| crystal | space group | theory | volume per atom [Å3/atom] |
|---|---|---|---|
| SiSbH | No. 160 | r²SCAN+rVV10 | 23.1 |